OH/ε-TaN(10-11) (N-terminated surface) by rev-vdW-DF2 -> nearest-neighbour O_ads–Ta_surf distance 2.09 Å, intramolecular O–H bond length of the adsorbed species 0.98 Å